compound & case & method & remark & energy change from the starting configuration at s = 2.36 Å [meV per 5-atom cell] & energy change from the starting configuration at s = 2.72 Å [meV per 5-atom cell] & energy change from the starting configuration at s = 3.07 Å [meV per 5-atom cell] & energy change from the starting configuration at s = 3.43 Å [meV per 5-atom cell] & energy change from the starting configuration at s = 3.77 Å [meV per 5-atom cell] & energy change from the starting configuration at s = 4.1 Å [meV per 5-atom cell] \\
\hline
α-In$_2$Se$_3$-type monolayer of Al$_2$S$_2$Se (S-Al-S-Al-Se from the bottom) & polar structure (tetrahedral metal below), homogeneous reversal with the lattice fixed, starting from tetrahedral metal below and octahedral above, s is the all-atom path length & r2SCAN+rVV10 & not checked against measurements & 217.1 & 200.4 & 174.1 & 138.6 & 100.8 & 71.3 \\